Formula  System  Theory  Remark  Oxygen-17 quadrupolar coupling C_Q [MHz]
amorphous InGaZnO4 of low density (5.24 g/cm³)  O atom (bonded to 1 In, 2 Ga and 1 Zn at 1.90 to 2.37 Å), defect-free, quenched sample 1  HSE06 on r²SCAN geometries  such values missed their lab check; a learned potential made the glass  3.83